Ti$_3$Mo$_2$Zn in No. 65 by PBEsol => ρ(300 K) 25.9 micro-ohm cm
Ta$_2$Ru in No. 164 by r²SCAN => ρ(300 K) 12.2 micro-ohm cm
Y$_2$GaSi$_2$ in No. 127 by r²SCAN => ρ(300 K) 32.0 micro-ohm cm
ZrRh in No. 62 by r²SCAN => ρ(300 K) 31.3 micro-ohm cm
ScZr$_2$N in No. 65 by r²SCAN => ρ(300 K) 27.7 micro-ohm cm
TiV$_2$Si$_6$ in No. 21 by r²SCAN => ρ(300 K) 19.2 micro-ohm cm
V3Mo3Ge2Si in P-62m by PBEsol => ρ(300 K) 103.6 micro-ohm cm
Ni$_2$SnSb in No. 187, ε$_{biax}$ = +2.4% in the (0001) plane, all other strains zero by r²SCAN => ρ(300 K) 8.6 micro-ohm cm